Simulation summary

Sr2MgIrO6 (I4/m, No. 87) by HSE06 → calculated band gap 1.55 eV
CdGeAsP (I212121, No. 24) by HSE06 → calculated band gap 1.06 eV
WO3 (Pnma) by HSE06 → calculated band gap 2.61 eV [expt.: WO3 (P21/c): band gap 2.7 eV]
Li4FePd5 (P4/mmm, No. 123) by r²SCAN → calculated band gap 0.00 eV